Within HSE06, AlZnPd2 (Fm-3m) is found to have a density of states within about 0.4 eV of the Fermi level of 0.320 states/eV per atom and a highest zone-centre vibration of the computed cell of 283.7 cm⁻¹. Al2CO (R-3m) ((10-10) in-plane biaxial strain of +0.75%) was studied in PET-OMat-S (machine-learned potential), where its volume equals 10.3 Å³ per atom. Within r²SCAN, CdGeP2 (P-4m2) (at the lattice parameters of ZnGeP2) is found to have a mean distance to the nearest neighbour of 2.315 Å and a mean distance from the Cd site to its 4 nearest neighbours of 2.411 Å. ordered Cd0.25Zn0.75S0.5Se0.5 (Amm2) was studied in Stillinger-Weber (force field), where its volume equals 22.6 Å³ per atom. BiInPt2Ti2 (I-42d) was studied in HSE06, where its density equals 11.06 g/cm³, its mean distance to the nearest neighbour equals 2.662 Å, its lattice constant a equals 6.232 Å, its lattice constant c equals 12.52 Å and its mean distance from Bi to its 4 nearest neighbours equals 2.717 Å. Within SevenNet-l3i5 (machine-learned potential), IrCr3Zr2 (R-3m) is found to have a bulk modulus of 183 GPa. Na2InRhCl6 (R3) (on the lattice of Na2LiRhCl6) was studied in r²SCAN (remark: without LO-TO splitting), where its top optical phonon equals 271 cm⁻¹. Within PET-MAD-S 1.6+D3(BJ) (machine-learned potential), In3Ga2As2Bi3 (R3m) is found to have an energy of formation of -0.14 eV per atom. Within GGA-PBEsol, WAu5 (Cmmm) is found to have an energy of formation of 0.34 eV per atom. Within WC, Ru2W2CN (Pm) is found to have a density of states within about 0.2 eV of the Fermi level of 0.503 states/eV per atom. PdO2F2 (P-1) was studied in GW (G₀W₀@r2SCAN), where its theoretical smallest direct gap equals 2.456 eV. Within HSE06, SrPtNi (Imma) is found to have a density of states within about 0.2 eV of the Fermi level of 0.431 states/eV per atom. Within HSEsol, Cu2Ni (P-3m1) is found to have a density of states within about 0.2 eV of the Fermi level of 0.403 states/eV per atom and a mean Fermi velocity of 7.006 10⁵ m/s. CuPtTiMg (F-43m) was studied in PET-OMat-S (machine-learned potential), where its longitudinal speed of sound in a polycrystal equals 4.524 km/s, its transverse speed of sound in a polycrystal equals 2.182 km/s and its elastic Debye temperature equals 293.9 K. SnNiFe2 (F-43m) was studied in r2SCAN-L, where its density of states within about 0.2 eV of the Fermi level equals 0.486 states/eV per atom, its mean Fermi velocity equals 4.915 10⁵ m/s, its spin polarisation near the Fermi level equals -18.63 % and its largest spin moment on one atom equals 2.814 μB. Within r²SCAN, K2HSBr (P2_1/m) (remark: doubtful) is found to have a hole mass (harmonic mean over directions) of 1.985 m_e.